First-principles data

When the wet-etch step in which HF and H3O⁺ in water jointly break the Nb-O bond of the Nb2O5 cluster model NbO(OH)2-ONbO(OH)2 (with 3 extra waters treated explicitly, 1 mol L⁻¹ preassembled etchant, metal first coordinates the incoming group) is calculated with ωB97M-V/SMD//B3LYP-D4 (remark: this method missed its lab check; a structure keeps a stray imaginary mode; includes the metal's uptake of water; the metal may hold too few waters; forms with a further bridge, which can be much lower, were left out), the relative Gibbs energy of the pre-reactive complex (25 °C, separated reactants as zero) is -54.1 kJ mol⁻¹.
We ran ωB97M-V/SMD//B3LYP-D4 on the aqueous cleavage of the Hf-N bond of HfF3-NHHf(OH)3 (a cluster model of the oxidised surface of a nitride of Hf) by acid hydrolysis with H3O⁺ (3 further explicit waters, etchant at 1 mol/L, hydrolysis) (remark: this method missed its lab check; includes the metal's uptake of water; the metal may hold too few waters; forms with a further bridge, which can be much lower, were left out) and found that its relative Gibbs energy of the pre-reactive complex (25 °C, separated reactants as zero) is -217.7 kJ mol⁻¹, its Gibbs free energy of activation for Hf–N bond cleavage at 25 °C relative to the separated reactants is -143.4 kJ mol⁻¹ and its ΔG$_{PC}$ relative to isolated reactants (T = 25 °C) is -253.6 kJ mol⁻¹.
We ran LC-ωPBE-D3(BJ)/SMD//B3LYP-D4 on Ga–As bond cleavage in Ga(OH)$_2$(H$_2$O)-AsH$_2$ (a cluster model of GaAs) by HF in aqueous solution (6 further explicit waters, etchant at 1 mol/L, a path on which the metal first binds the new group) (remark: this method missed its lab check; includes the metal's uptake of water; the metal may hold too few waters) and found that its relative Gibbs energy of the pre-reactive complex (25 °C, separated reactants as zero) is -18.5 kJ mol⁻¹, its G$_{rel}$ of the 1st TS (forming Ga–F bond, 25 °C, zero at separated reactants) is 18.4 kJ mol⁻¹, its ΔG for forming the first intermediate, with the bond unbroken and a new non-water ligand on the metal, from the separate reactants at 25 °C is -24.1 kJ mol⁻¹, its Gibbs free energy change from the isolated reactants to the second transition state (involving 2 H transfers) at 25 °C is 34.1 kJ mol⁻¹, its second-intermediate free energy referenced to the free reactants (bond not yet broken, entering group other than water bonded to the metal, 25 °C) is -0.7 kJ mol⁻¹ and its ΔG$_{PC}$ relative to isolated reactants (T = 25 °C) is -19.0 kJ mol⁻¹.
We ran ωB97M-V/C-PCM//B3LYP-D4 on the oxidative attack of aqueous HO$_2$⁻ on the Si–Ge bond of the SiF$_3$–Ge(SiH$_3$)$_3$ cluster model of SiGe (3 further explicit waters, etchant at 1 mol/L, multistep oxidation) (remark: this method missed its lab check) and found that its relative Gibbs energy of the pre-reactive complex (25 °C, separated reactants as zero) is 18.1 kJ mol⁻¹, its Gibbs free energy of the intermediate (adduct) relative to the separated reactants at 25 °C is -64.8 kJ mol⁻¹, its G$_{rel}$ of TS2 (Ge–O formation, Si–Ge and O–O scission, H-transfer, 25 °C, zero at isolated reactants) is -29.0 kJ mol⁻¹ and its ΔG$_{PC}$ relative to isolated reactants (T = 25 °C) is -512.0 kJ mol⁻¹.